ωB97M-V//r2SCAN+rVV10 with a CCSD(T) cluster correction run on (0001) face of beta-Si3N4 bearing 6.0 fluorine atoms and 6.0 NH per square nanometer, ligand transfer F* + AlCl2(CH3) → Cl* + AlFCl(CH3), which hands Cl to a top Si atom (originally bonded to 3 N and 1 F), periodic surface cell, 1.50 nm² in area (remark: r2SCAN+rVV10 missed its lab check on barriers; a higher saddle may lie on the way; a lower path may exist) finished: activation barrier (from the adsorbed state) = 1.64 eV, transition-state energy (relative to the separated reactants) = 0.70 eV, reverse barrier (from the adsorbed products) = 1.31 eV
rev-vdW-DF2//r2SCAN+rVV10 run on hydroxylated (101) surface of α-cristobalite SiO2, 4.9 OH nm⁻², all single silanols, reaction O-Mn(iPr-amd)* + NH3 → O-Mn(NH2)* + HiPr-amd (co-reactant's ligand exchange; following O-H* + Mn(iPr-amd)2 → O-Mn(iPr-amd)* + HiPr-amd; the grafted Mn is bonded to one O and one OH of the surface; iPr-amd = N,N'-diisopropylacetamidinato), slab model with a 1.63 nm² lateral cell (remark: r2SCAN+rVV10 missed its lab check on barriers; a barrierless path may exist) finished: activation barrier (from the adsorbed state) = 0.86 eV, transition-state energy (relative to the separated reactants) = 0.03 eV, reverse barrier (from the adsorbed products) = 0.05 eV
RPBE//r2SCAN+rVV10 run on bare Si(100) surface, p(2×2) buckled-dimer reconstruction, reaction H2O → OH* + H* (dissociative adsorption), simulation box cross-sectional area: 1.18 nm2 (remark: r2SCAN+rVV10 missed its lab check on barriers; the path was followed in a higher electronic state) finished: activation barrier (from the adsorbed state) = 0.32 eV, transition-state energy (relative to the separated reactants) = -0.13 eV, reverse barrier = 1.71 eV
HSE06-D3(BJ)//r2SCAN+rVV10 with a ωB97M-V cluster correction run on Ge(111) with a single bromine atom chemisorbed on each first-layer germanium atom, etch step (*Ge)3GeBr + H(g) → (*Ge)2GeHBr + *Ge• (H• breaking the Ge-Ge back bond), simulation box with 1.25 nm² in-plane area (remark: r2SCAN+rVV10 missed its lab check on barriers; a lower path may exist; for an etchant aimed at that atom, though a free one may go elsewhere; semilocal DFT tends to lower or remove radicals' barriers; the saddle may be that of another motion) finished: activation barrier (from the adsorbed state) = 0.30 eV, transition-state energy (relative to the separated reactants) = 0.30 eV, overall barrier (largest rise from any state to a later one) = 0.30 eV